Simulation summary

| formula | symmetry | system | theory | remark | result |
|---|---|---|---|---|---|
| L12 titanium trialuminide | Pm$\bar{3}$m, No. 221 | $\mathrm{Nb_{Ti}}$ center, 1 in 8 | GGA-PBEsol | - | average DOS within approximately ±0.4 eV of the Fermi level 0.562 states/eV per atom |
| ordered In$_{0.4}$Ga$_{0.4}$Al$_{0.2}$As(100) surface | I$\bar{4}$m2, No. 119 | 4.1 Å film | GGA-PBEsol | - | computed E$_g$ 1.3 eV |
| Co$_4$PdSe$_8$ | I$\bar{4}$m2, No. 119 | $\mathrm{Fe_{Co}}$ center, 1 in 8 | PET-OMat-S (machine-learned potential) | - | ΔE$_{sub}$ 0.1 eV |
| ordered In$_{0.6}$Ga$_{0.4}$Te(001) surface | I4/mmm, No. 139 | 15.0 Å film | HSE | - | computed E$_g$ 0.0 eV |
| Mn5NiS8 | I-4m2 | Co substituting for Mn (6-fold site), 1 in 10 | optB88-vdW | - | average DOS within approximately ±0.4 eV of the Fermi level 0.521 states/eV per atom; spin polarisation in the vicinity of the Fermi level -37.56 %; net μ$_{spin}$ per cell 8.027 μ_B; maximum site-projected spin moment 3.304 μ_B |
| chalcopyrite magnesium silicon arsenide | - | - | r²SCAN | - | incompressibility 66 GPa |
| VOBr2 | Immm | sheet, 2 layers | HISS | - | maximum site-projected spin moment 0.900 μ_B |
| TiNi$_3$ | C2/m, No. 12 | $\mathrm{Pt_{Ni}}$ center (site 1 of 2), 1 in 27 | r²SCAN | doubtful: the average over energy may be far from the value at the Fermi level itself, and can even change the other way | average DOS within approximately ±0.4 eV of the Fermi level 0.342 states/eV per atom |